Task: estimate the rev-vdW-DF2//r²SCAN+rVV10 result for the reaction Hf* + NH3(g) → Hf(NH3)* at a top Hf atom (originally bonded to already come out onto the surface, 6.3 Å from its site, and has 6 F) on HfO2(-111) (monoclinic, fluorinated surface, 18.3 F/nm²) (in a rebuilt form of the surface, 1.31 nm² cell) (remark: not checked against measurements; the surface has many rebuilt forms, and lower ones may exist; the surface is metastable, as it has a lower form).
Answer: reaction energy of the ligand's uptake -1.24 eV

Task: estimate the r²SCAN+rVV10 on rescaled rev-vdW-DF2 geometries result for Ga substituting for one Ir atom 0.7 Å beneath the stepped Ir(211) surface (remark: the same calculation in rev-vdW-DF2 missed its lab check on pure metals).
Answer: substitution energy (Ga taken from gaseous GaH3 minus 3/2 H2, Ir returned to solid Ir) -3.10 eV and segregation energy (from the like site 4.6 Å deep, negative if this site is favored) -1.22 eV